Calculated properties

Within DFT-PBEsol, a neutral Sb vacancy (site 1 of 2) in Sr8Sb5S [I-4] (28-atom cell) (remark: doubtful: the average over energy may be far from the value at the Fermi level itself, and can even change the other way) is found to have an electronic density of states near the Fermi level (within about 0.4 eV) of 0.107 states/eV per atom.

Within HISS+SOC, monoclinic Ta2W5 [C2/m] is found to have an electronic density of states near the Fermi level (within about 0.4 eV) of 0.324 states/eV per atom.

A neutral Pd-on-Zn antisite in RhPdZnGa [P4mm] (32-atom cell) was studied in r2SCAN+D3(BJ)-ATM, where its electronic density of states near the Fermi level (within about 0.4 eV) equals 0.290 states/eV per atom.

Si substituting for Ga in MgZrGa2 [P4/mmm] (1 in 16) was studied in SOGGA, where its electronic density of states near the Fermi level (within about 0.4 eV) equals 0.352 states/eV per atom.

Within DFT (r2SCAN), TiPdNi2Ge2 [P4mm] is found to have an electronic density of states near the Fermi level (within about 0.4 eV) of 0.696 states/eV per atom, a spin polarization ratio near the Fermi energy of -14.33 % and a largest single-site spin moment (m_max) of 0.487 μB.

Within DFT (r2SCAN), PuPd2 [Fd-3m] is found to have an electronic density of states near the Fermi level (within about 0.4 eV) of 1.503 states/eV per atom, a spin polarization ratio near the Fermi energy of 70.43 % and a largest single-site spin moment (m_max) of 5.375 μB.

The Ta_Al defect (site 2 of 3) in orthorhombic Al6Fe [Cmcm] (1 in 24) was studied in MS-B86bl, where its electronic density of states near the Fermi level (within about 0.4 eV) equals 0.348 states/eV per atom.

tetragonal FeIr2PdTi2Zn2 [P-4m2] was studied in DFT (r2SCAN), where its electronic density of states near the Fermi level (within about 0.4 eV) equals 0.262 states/eV per atom.

The Ga_Mn^{0} defect in tetragonal CuGaMn4Se8 [I-4m2] (28-atom cell) was studied in hybrid DFT (HSE06), where its electronic density of states near the Fermi level (within about 0.4 eV) equals 0.267 states/eV per atom, its spin polarization ratio near the Fermi energy equals 99.09 %, its total spin magnetic moment of the cell equals 28 μB and its largest single-site spin moment (m_max) equals 4.299 μB.

hexagonal ErNi6Si4Y [P6/mmm] was studied in DFT-PBEsol (remark: not the ground state), where its electronic density of states near the Fermi level (within about 0.4 eV) equals 1.058 states/eV per atom, its spin polarization ratio near the Fermi energy equals -41.11 %, its largest single-site spin moment (m_max) equals 2.567 μB and its ΔH_mix relative to YNi3Si2 (P6/mmm) and ErNi3Si2 (P6/mmm) equals 2.643 meV/atom.

The Pd_Rh defect in trigonal AgRh2Sr6 [P-31m] (25% Pd) was studied in DFT (r2SCAN), where its electronic density of states near the Fermi level (within about 0.4 eV) equals 0.551 states/eV per atom.

Within vdW-DF3-opt1, rhombohedral S4Se3SiY8 [R-3m] is found to have an electronic density of states near the Fermi level (within about 0.4 eV) of 0.383 states/eV per atom.

Y2Rh3GaGe4 [P-4m2] was studied in r2SCAN+rVV10+SOC, where its electronic density of states near the Fermi level (within about 0.4 eV) equals 0.441 states/eV per atom.

A free-standing 2D crystal of NiS3SnTi was studied in DFT (LDA), where its electronic density of states near the Fermi level (within about 0.4 eV) equals 0.368 states/eV per atom.

Sc2IrPd3Si4 [P-4m2] was studied in DFT-PBEsol, where its electronic density of states near the Fermi level (within about 0.4 eV) equals 0.421 states/eV per atom.

The Va_Ta^{0} defect (site 1 of 3) in orthorhombic Nb7Ta5 [Cmmm] (24-atom cell) was studied in DFT (r2SCAN), where its electronic density of states near the Fermi level (within about 0.4 eV) equals 1.298 states/eV per atom.

Within hybrid DFT (HSE06), the Cu_Ir defect (site 2 of 2) in hexagonal Ir6MoV [P-6m2] (16.7% Cu) is found to have an electronic density of states near the Fermi level (within about 0.4 eV) of 0.453 states/eV per atom.

Within DFT (LDA), the Cd_Ca defect in tetragonal Ca4GeP [P4/mmm] (1 in 16) is found to have an electronic density of states near the Fermi level (within about 0.4 eV) of 0.443 states/eV per atom.

Within SCAN, Au3Ag [Pmm2] is found to have an electronic density of states near the Fermi level (within about 0.4 eV) of 0.263 states/eV per atom.

The Cr_Mn defect in orthorhombic Co3Fe3Mn [Fmm2] (25% Cr) was studied in DFT-PBEsol (remark: doubtful), where its electronic density of states near the Fermi level (within about 0.4 eV) equals 1.143 states/eV per atom, its spin polarization ratio near the Fermi energy equals -28.43 %, its total spin magnetic moment of the cell equals 53.09 μB and its largest single-site spin moment (m_max) equals 2.552 μB.

The Va_Al^{0} defect (5-fold site) in tetragonal Al3La2Zn5 [P-4m2] (30-atom cell) was studied in r2SCAN+SOC, where its electronic density of states near the Fermi level (within about 0.4 eV) equals 0.479 states/eV per atom.

The Va_P^{0} defect (next to 1 P and 4 Re) in triclinic P4Re3 [P-1] (35-atom cell) was studied in TM, where its electronic density of states near the Fermi level (within about 0.4 eV) equals 0.429 states/eV per atom.

Within r2SCAN+rVV10, the La_i^{0} defect in tetragonal La2MgRh4Si3 [P-4m2] (30-atom cell) is found to have an electronic density of states near the Fermi level (within about 0.4 eV) of 0.498 states/eV per atom.

Within r2SCAN+D3(BJ)-ATM+SOC, tetragonal Sc2Te [I4/mmm] is found to have an electronic density of states near the Fermi level (within about 0.4 eV) of 0.837 states/eV per atom.

A neutral Ta interstitial in TaWMoP3 [Pmm2] (48-atom cell) was studied in SOGGA, where its electronic density of states near the Fermi level (within about 0.4 eV) equals 0.438 states/eV per atom.

Within hybrid DFT (HSE06), Pb substituting for Ag in Ti3Ag2 [I4/mmm] (1 in 18) (remark: doubtful: the cells may differ in a second way, such as a distortion that only some of them made, so their differences needn't come from the stated change) is found to have an electronic density of states near the Fermi level (within about 0.4 eV) of 0.628 states/eV per atom.

Within rev-vdW-DF2, a neutral S vacancy (site 6 of 7) in ZrMo3S7Te [P3m1] (36-atom cell) is found to have an electronic density of states near the Fermi level (within about 0.4 eV) of 0.284 states/eV per atom.

The P_S defect (site 2 of 4) in trigonal Hf4S4SeTe3 [P3m1] (1 in 12) was studied in rVV10, where its electronic density of states near the Fermi level (within about 0.4 eV) equals 0.263 states/eV per atom.

monoclinic Pt5Rh7 [C2/m] was studied in DFT-PBEsol, where its electronic density of states near the Fermi level (within about 0.4 eV) equals 1.543 states/eV per atom, its G_VRH equals 136.0 GPa, its Young's modulus (Voigt–Reuss–Hill average) equals 353.3 GPa and its ν_VRH equals 0.299.

The Cd_Nb defect in L21 AlCo2Nb (1 in 8) was studied in DFT-PBEsol, where its electronic density of states near the Fermi level (within about 0.4 eV) equals 0.572 states/eV per atom, its spin polarization ratio near the Fermi energy equals 15.79 %, its total spin magnetic moment of the cell equals 12.82 μB and its largest single-site spin moment (m_max) equals 0.890 μB.

cubic CHf2Ru6 [Fm-3m] was studied in TPSS, where its electronic density of states near the Fermi level (within about 0.4 eV) equals 0.981 states/eV per atom.

Within DFT (r2SCAN), a neutral Zn vacancy (site 3 of 3) in PdZn3 [C2/m] (32-atom cell) is found to have an electronic density of states near the Fermi level (within about 0.4 eV) of 0.297 states/eV per atom.